## GaAs (space group F$\bar{4}$3m), vacancy-type Frank partial dislocation, Burgers vector 1/3⟨111⟩, line along ⟨110⟩, fault plane (111), core structure: 5/7 ring, with every atom fourfold, dipole array with cores 17 Å apart
r2SCAN results
remark: not checked against measurements; the cell has little or no gap, so it may not be converged
d$_{min}$(Ga-As) at the As core: 2.36 Å
maximum Ga–As bond length at the As core: 2.63 Å
d$_{min}$(As-As) at the As core: 2.39 Å
largest As–As bond distance at the As core: 2.71 Å